We ran r2SCAN+rVV10 on tetragonal Cs2NbAt2Br4 (space group I4/mmm) and found that its size of the Nb NMR quadrupolar coupling CQ is 85.5 MHz, its highest nuclear quadrupole resonance frequency of niobium is 14.1 MHz, its At-site Vzz is 64.7 ×10²¹ V/m², its EFG asymmetry parameter η at the At site is 0.39, its Br-site Vzz is 15.9 ×10²¹ V/m² and its EFG asymmetry parameter η at the Br site is 0.31.

When Gd6IrO12 (space group R-3) is calculated with r2SCAN, the size of the Ir NMR quadrupolar coupling CQ is 163 MHz and the highest nuclear quadrupole resonance frequency of iridium is 81.3 MHz.

When tetragonal BaAu2Ga6 (space group P4/mmm) is calculated with r2SCAN, the size of the Au NMR quadrupolar coupling CQ is 123 MHz and the highest nuclear quadrupole resonance frequency of gold is 61.3 MHz.

When rhombohedral Pd3AuAl4 (space group R3) is calculated with r2SCAN, the size of the Au NMR quadrupolar coupling CQ is 27.9 MHz and the highest nuclear quadrupole resonance frequency of gold is 14.0 MHz.